Computed values

[r²SCAN+rVV10] α-cristobalite SiO2(101) with 4.9 single silanols per nm², band of the bend of CH bonded to two C and Ru (the 2nd highest in wavenumber of 6 such; one mode per cell) at the reacting site after the step O-H* + RuCpEt(CO)2 → O-Ru(C5H5)(CO)2* + C2H6, 1.6 nm² cell (remark: such values missed their lab check in r2SCAN+rVV10; the product may have lower forms): harmonic wavenumber = 1279 cm-1, harmonic wavenumber with D in place of H = 1003 cm-1
[DD-RSH-CAM] boron nitride (BN) in F-43m, cubic, boron-site cadmium (remark: this charge state isn't settled): distance from the Cd atom to its nearest neighbour, N (charge +2) = 1.94 Å, displacement of the Cd atom from the lattice site (charge +2) = 0.00 Å, distance from the Cd atom to its nearest neighbour, N (charge +1) = 1.92 Å, displacement of the Cd atom from the lattice site (charge +1) = 0.00 Å, distance from the Cd atom to its nearest neighbour, N (charge -1) = 1.93 Å, displacement of the Cd atom from the lattice site (charge -1) = 0.01 Å
[HSE06//r²SCAN+rVV10] single In adatom on Si(100)-(2×1), with one OH and one H on each dimer, and every OH on the same side of the row (remark: the same calculation in r2SCAN+rVV10 missed its lab check on barriers; may depend on the cell and k-mesh): hopping diffusion barrier in the easiest direction = 0.523 eV, hopping diffusion barrier in the second easiest direction = 0.597 eV
[harmonic transition-state theory on rev-vdW-DF2] reaction NiCp(NO)* → Ni(cyclo[CCHCHCHCH])(NO)* + H* on Ni/Si-terminated NiSi(111) precovered with 1.9 (Cp) per nm², slab cell with a surface area of 1.54 nm² (remark: this method missed its lab check on clean surfaces' barriers; may be too fast, as any rise to the separated fragments isn't counted): log10 of the forward rate constant in s⁻¹ (200 °C) = -0.7, log10 of the forward rate constant in s⁻¹ (300 °C) = 1.6, log10 of the forward rate constant in s⁻¹ (400 °C) = 3.3, log10 of the reaction probability per collision from the gas (300 °C, if the layer doesn't block it) = 0.0
[r²SCAN+rVV10//rev-vdW-DF2] reaction Ni(CH3NC(CH3)NCH2)(Me-amd)* → Ni(Me-amd)* + CH3NC(CH3)NCH2* on Ni(111), Me-amd: N,N'-dimethylacetamidinate (remark: this method puts whole depositions too far uphill): reaction energy (each species adsorbed separately) = 0.08 eV
[r2SCAN] wurtzite-structure Zn0.67Mg0.33O with 4.17% of its cation sites occupied by Be, zero stress, one Zn30Mg16Be2O48 special quasirandom structure (SQS), single-domain (remark: the same calculation in r2SCAN+rVV10 missed its lab check): piezoelectric constant d33 = 13.3 pm/V, piezoelectric constant d31 = -6.2 pm/V, piezoelectric constant d15 = -9.9 pm/V, piezoelectric constant d33,f of a clamped film (along c) = 6.85 pm/V
[r2SCAN] InAlP2:Be (P-4m2, [Be] = 6.8×10²⁰ cm⁻³, 6.25% of In sites), neutral dopants arranged periodically in an ordered alloy, cell fixed to the undoped r2SCAN cell (remark: the same calculation in HSE06 missed its lab check): change from spin-orbit coupling in the optical effective mass (undoped host with as many holes in rigid bands) = 3 %
[r²SCAN on r²SCAN+rVV10 geometries] ZrO2(-111) (monoclinic, clean surface), Br atom (bonded to O and Zr of the surface) of reacted Br2 (split into Br (on Zr) and Br (on O and Zr)), areal coverage of 0.75 per square nanometer (remark: other products may be lower): Bader charge of Br (ground state) = 0.25 e
[harmonic transition-state theory on r²SCAN+rVV10//rev-vdW-DF2] bond scission in HCOOH* to give HCO* and OH* on Ir(111) with a pre-existing CH2CHCH2 adlayer of density 2.9 nm⁻², slab cell with a surface area of 1.03 nm² (remark: the same calculation in rev-vdW-DF2 missed its lab check on clean surfaces' barriers; any barrier to entering the layer is left out): log10 of the reaction probability per collision from the gas (300 °C, if the layer doesn't block it) = -0.1
[binary-encounter-Bethe (BEB) theory on G0W0 levels//ωB97X-D3(BJ)] gaseous Si(CH2SiMe3)Cl3, name: trichloro(trimethylsilylmethyl)silane (remark: not checked against measurements): electron-impact ionization rate coefficient (Maxwellian electrons, kT = 2 eV) = 4.7e-16 m³/s, electron-impact ionization rate coefficient (Maxwellian electrons, kT = 3 eV) = 4.8e-15 m³/s, electron-impact ionization rate coefficient (Maxwellian electrons, kT = 5 eV) = 3.6e-14 m³/s, electron-impact ionization rate coefficient (Maxwellian electrons, kT = 10 eV) = 2e-13 m³/s
[optB88-vdW//rev-vdW-DF2] reaction MoHCp(CO)3* + O* → MoH(CO)3* + cyclo[CH(O)CHCHCHCH]* on Mo(110) precovered with 11.4 O per nm², slab cell with a surface area of 1.75 nm² (remark: the same calculation in rev-vdW-DF2 missed its lab check on clean surfaces' barriers; a bond is so stretched that an adsorbate may be little more than its pieces; it may split as it lands; the layer rearranges into a lower form than its reference; the layer has a lower arrangement that the search missed; the barrier may be far too high, as the path may not begin at the reactant's lowest pose; only an estimate, as no saddle converged): activation barrier from the separately adsorbed reactants = 3.41 eV
[HISS] threefold-coordinated N with a dangling bond (bonded to two Si and one Ga) near Si3N4/Al0.25Ga0.75N interfaces on polar Al0.25Ga0.75N faces, 1.4 Å into the a-Si3N4 layer from interface 1 with the (0001) metal face of Al0.25Ga0.75N (remark: one site in one model; the carrier is trapped on other atoms nearby; the same calculation in HSE06 missed its lab check): transition level above valence band of Al0.25Ga0.75N (0/-1) = 1.83 eV
[LDA] perovskite BaTiO3 supercell of 8 formula units with 1 Ti replaced by Zn and another 2 by Ta, most favorable arrangement found, cell and ions relaxed, space group Cm (No. 8), referred to pseudo-cubic axes a ≤ b ≤ c (remark: the same calculation in r2SCAN+rVV10 missed its lab check; the cell is polar, so this may be a frozen ferroelectric's response): soft-mode frequency along a = 89 cm-1, soft-mode frequency along b = 89 cm-1, soft-mode frequency along c = 117 cm-1, soft-mode share of the ionic permittivity along a = 0.11, soft-mode share of the ionic permittivity along b = 0.11, soft-mode share of the ionic permittivity along c = 0.30
[G0W0@ωB97X-D3(BJ)//ωB97X-D3(BJ)] gaseous BCl(OtBu), name: (tert-butoxo)chloroboron (remark: not checked against measurements): binding energy of occupied level 7 (counted from the highest, with levels of like energy grouped) = 12.5 eV, binding energy of occupied level 8 (counted from the highest, with levels of like energy grouped) = 13.5 eV, binding energy of occupied level 9 (counted from the highest, with levels of like energy grouped) = 13.6 eV, binding energy of occupied level 10 (counted from the highest, with levels of like energy grouped) = 14.0 eV, binding energy of occupied level 11 (counted from the highest, with levels of like energy grouped) = 14.8 eV, binding energy of occupied level 12 (counted from the highest, with levels of like energy grouped) = 15.2 eV
[HSE06 on r²SCAN geometries] amorphous indium gallium zinc oxide with an atomic ratio of In:Ga:Zn = 5:1:6, O atom (bonded to 1 In and 3 Zn; 3.35 Å from the defect) at an O vacancy with one H 2.1 Å away (charge -1; as H on metal; the missing O was bonded to 2 In and 2 Zn; the metals nearest to the vacant site are In at 1.4 Å, Zn at 2.2 Å, Zn at 2.6 Å, Zn at 2.7 Å and In at 2.7 Å) (remark: such values missed their lab check; a learned potential made the glass; the structure isn't a minimum in HSE06; it may ionize in a larger cell; metals trap two of the electrons, and in HSE06 such forms are almost never as stable as charge +1): quadrupole coupling C_Q of ¹⁷O = 1.51 MHz
[PBEsol] cobalt (Co) in P6_3/mmc, hexagonal, random distribution of interstitial oxygen, 3.1 defects per 100 lattice sites, initialized ferromagnetically: density of states at the Fermi level = 0.87 states/(eV atom)
[harmonic transition-state theory on rev-vdW-DF2] reaction Ni(CH2CHCH2)(Cp)* → Ni(CH2CHCH)(Cp)* + H* on Si-terminated NiSi2(111) precovered with 5.2 CH3 per nm², slab cell with a surface area of 1.15 nm² (remark: this method missed its lab check on clean surfaces' barriers; may be too fast, as any rise to the separated fragments isn't counted): log10 of the forward rate constant in s⁻¹ (200 °C) = 1.9, log10 of the forward rate constant in s⁻¹ (300 °C) = 3.9, log10 of the forward rate constant in s⁻¹ (400 °C) = 5.4, log10 of the reaction probability per collision from the gas (300 °C, if the layer doesn't block it) = -9.4
[rev-vdW-DF2] ZrF2 adsorbed on Si-terminated ZrSi2(021) (axes c < a < b): shortest bond from adsorbate Zr to surface Si = 2.60 Å, shortest bond from adsorbate Zr to surface Zr = 3.22 Å, shortest bond from adsorbate F to surface Zr = 2.30 Å, longest Zr-F bond length within the adsorbate = 2.03 Å
[ωB97M-V/SMD//B3LYP-D4 with no outer waters] the aqueous conversion of [Ce(C3H2O4)(OH)(H2O)4]⁺ (distorted pentagonal bipyramidal, singlet, ligand bound by 2 carboxyl O) to [CeO(C3H3O4)(H2O)5]⁺ (pentagonal bipyramidal, singlet, ligand bound by 1 carboxyl O, protonated at carboxyl O), balanced by liquid water; ligand, in any protonation state: malonate (remark: not checked against measurements): standard Gibbs energy change at 25 °C = 10.5 kJ/mol
[r²SCAN on HSE06 geometries] β-Ga2O3 in C2/m, F on O's site next to Li on Ga's site, charge 0, spin 1/2, on the Ga site with 4 O at a mean 1.84 Å and the O site with 3 Ga at a mean 1.91 Å, about C1 symmetry, nucleus: O with 2 Ga at 1.89 to 2.02 Å and 1 Li at 1.95 Å, with the most spin: quadrupole coupling eQVzz/h of ¹⁷O = -11.0 MHz, net spin on the atom (in its Voronoi cell) = 0.757 electrons
[RPBE ΔSCF on r²SCAN+rVV10 geometries] bare Pd(111) slab, C atom (bonded to O and 2 C, and to Pd of the surface; C-O 1.32 Å, C-C 1.46 to 1.51 Å, C-surface Pd 2.19 Å) of intact adsorbed acetylacetone (enol), areal coverage of 0.95 per square nanometer (remark: its lab check passed, but had no case like this): core-level C 1s binding energy (from the Fermi level, calibrated to one measured line) = 285.46 eV
[RPBE on r²SCAN geometries] OsAl in Pm-3m, Ag on Os's site (remark: not checked against measurements): solution energy (against bulk Ag and bulk Os) = 0.56 eV
[r²SCAN+rVV10//rev-vdW-DF2] the reaction Hf(N(CH3)2)(Cp)* → Hf(Cp)* + N(CH3)2* on Hf/N-terminated HfN(100) (remark: the same calculation in rev-vdW-DF2 missed its lab check): activation barrier from the adsorbed reactant = 1.72 eV
[r2SCAN] H-decorated •Ge≡Ge_3 center in the near-interface region of a GeO2/Ge(001) stack, 1.5 angstroms inside the germanium from interface 2 (remark: one site in one model; this method missed its lab check): Ge-H bond length (charge state 0) = 1.527 Å, harmonic Ge-H stretch wavenumber (charge state 0) = 2118 cm-1, anharmonic Ge-H stretch wavenumber (charge state 0) = 2049 cm-1, harmonic Ge-D stretch wavenumber (charge state 0) = 1508 cm-1, anharmonic Ge-D stretch wavenumber (charge state 0) = 1473 cm-1
[ωB97M-V/SMD//B3LYP-D4] the aqueous cleavage of the Si-O bond of Si(OH)2-O in the ring Si(OH)2O(SiH2O)2 (a cluster model of strained SiO2) by H2PO4⁻, 3 further explicit waters, etchant at 1 mol/L, associative path (remark: this method missed its lab check): Gibbs energy barrier at 25 °C (largest rise from the reactants or any minimum reached first) = 59.5 kJ/mol, log10 of the Eyring rate per bond in s⁻¹ (25 °C, 1 mol/L of etchant) = 2.4, log10 of the second-order Eyring rate constant per bond in L mol⁻¹ s⁻¹ (25 °C, dilute limit) = 2.4
[RPBE on r²SCAN geometries] dititanium nitride (Ti2N) in P4_2/mnm, tetragonal, chromium in an interstitial position (remark: not checked against measurements): solution energy (against bulk Cr) = 4.54 eV
[harmonic transition-state theory on rev-vdW-DF2] reaction TiCpCl3* → Ti(cyclo[CCHCHCHCH])Cl3* + H* on Al-terminated Al3Ti(110) precovered with 8.6 Cl per nm², slab cell with a surface area of 1.4 nm² (remark: this method missed its lab check on clean surfaces' barriers; the surface itself rearranges; an adsorbed state may be short-lived; the layer rearranges into a higher form than its reference, and a lower one may exist; may include a further rebuilding of the surface; the layer is metastable; may be too fast, as any rise to the separated fragments isn't counted): log10 of the forward rate constant in s⁻¹ (200 °C) = -8.2, log10 of the forward rate constant in s⁻¹ (300 °C) = -4.7, log10 of the forward rate constant in s⁻¹ (400 °C) = -2.1
[optB88-vdW//rev-vdW-DF2] AlH(CH3)I adsorbed on Al/Cu-terminated θ-CuAl2(101) (remark: the same calculation in rev-vdW-DF2 missed its lab check): adsorption energy (negative if bound) = -1.63 eV, formation energy (against Al(s), CH4(g), HI(g) and H2(g)) = -1.72 eV
[r²SCAN+rVV10] a 5-atom Bi cluster on monolayer WS2, lowest flat-lying form: shortest Bi-Bi distance within the cluster = 2.83 Å, shortest distance to a surface S atom = 3.52 Å, net Bader charge on the cluster = 0.25 e, net Hirshfeld spin moment on the cluster = 0.9 μB, adhesion energy against the free cluster frozen in this shape (positive if bound) = 0.98 eV
[r²SCAN+rVV10] Ru(EtCp)2 adsorbed on Ge(100)-(2×1), with one OH and one H on each dimer, and every OH on the same side of the row, non-dissociative adsorption, θ = 0.78 nm⁻² (remark: not checked against measurements): adsorption energy (negative if bound) = -0.86 eV
[RPBE on r²SCAN geometries] cobalt disilicide (CoSi2) in Fm-3m, cubic, vacancy-assisted osmium migration, Co sublattice, paired with V_Co, rich limits at the elemental references or the onset of spontaneous vacancy formation, other compounds not considered (remark: the same calculation in r2SCAN missed its lab check; an upper bound; diffusion in real samples may be far faster): activation energy of diffusion with equilibrium vacancies (Co-rich) = 3.92 eV, activation energy of diffusion with equilibrium vacancies (Si-rich) = 2.69 eV
[PBEsol] Si diffusion along the Σ19 (331)[1-10] symmetric tilt grain boundary in fcc Al (remark: the same calculation in r2SCAN missed its lab check): segregation energy from its most stable site in bulk Al (negative if bound) = -0.25 eV